crystal & symmetry & system & functional & remark & result \\
\hline
α-quartz SiO2 & P3221 & Y on Si's site, charge +1, spin 1, about C1 symmetry, nucleus: O with 1 Si at 1.67 Å and 1 Y at 2.38 Å, 2.84 Å from the atom with the most spin & HSE06 & a lower, rearranged state exists & isotropic ¹⁷O hyperfine coupling a -24.5 MHz; axial ¹⁷O hyperfine coupling b (A∥ = a + 2b) -65.0 MHz; quadrupole coupling eQVzz/h of ¹⁷O -14.4 MHz; field-gradient asymmetry η 0.55; net spin on the atom (in its Voronoi cell) 0.865 electrons; net s spin on the atom (in its PAW sphere) 0.013 electrons \\
monoclinic HfO2 & - & interstitial Co, charge 0, spin 1/2, about C1 symmetry, nucleus: O with 1 Co at 1.98 Å and 4 Hf at 2.17 to 2.32 Å, 1.98 Å from the atom with the most spin & DD-PBE0 on HSE06 geometries & - & isotropic ¹⁷O hyperfine coupling a -13.3 MHz; axial ¹⁷O hyperfine coupling b (A∥ = a + 2b) -1.44 MHz; quadrupole coupling eQVzz/h of ¹⁷O -2.53 MHz; net spin on the atom (in its Voronoi cell) -0.012 electrons \\